orthorhombic Cu2PbSiS4 (Ama2, No. 40) was studied in DFT-HSE06, where its calculated band gap equals 2.19 eV. In the lab, Cu2PbSiS4 (α, trigonal) shows a band gap of 1.69 eV.
brucite MgO2H2 (P-3m1, No. 164) was studied in r²SCAN+D3, where its E_f equals -1.90 eV per atom. Experimentally, it has a formation enthalpy of -924.2 kJ/mol (298 K, crystalline).
Within DFT-r2SCAN, hexagonal MnPbO3 (P6_3mc, No. 186) is found to have a ρ of 7.54 g/cc, an energy above the convex hull of competing phases of 79 meV/atom and a cohesive energy of 4.60 eV per atom.
Within DFT-r2SCAN, tetragonal Zn2Be2Ir4Ca (I4/mmm, No. 139) is found to have a bulk elastic modulus of 151 GPa.
trigonal V2TiC3 (P-3m1, No. 164) was studied in DFT-r2SCAN, where its calculated band gap equals 0.00 eV.
rhombohedral Cu3LiS2 (R3m, No. 160) (non-spin-polarized) was studied in r²SCAN+rVV10, where its E_f equals -0.48 eV per atom.
Pt2MnAl (P4/mmm) was studied in DFT-r2SCAN, where its largest local moment equals 4.10 μB, its saturation magnetisation μ_0M_s equals 0.00 T, its magnitude of the spin polarization at the Fermi level equals 0.0 % and its energy by which FM order is favored over the best competing order equals -90 meV per magnetic atom.
Within DFT-HSE06, Cs4Sn2I7Br5 (Pm) is found to have a calculated smallest direct gap of 1.26 eV.
trigonal TlB2F7 (P3_1, No. 144) was studied in an optimally tuned hybrid with spin-orbit coupling, where its calculated band gap equals 10.01 eV.
monoclinic Hg4Au3Ag5P8 (P2/m, No. 10) was studied in r²SCAN+rVV10, where its bulk elastic modulus equals 73 GPa.
Within DFT-HSE06, RbLi4F5 (F-43m) is found to have a net magnetization of 0.00 μB/atom.
rhombohedral CsCdN3O6 (R3, No. 146) was studied in DFT-HSE06, where its calculated smallest direct gap equals 4.38 eV and its ρ equals 3.80 g/cc.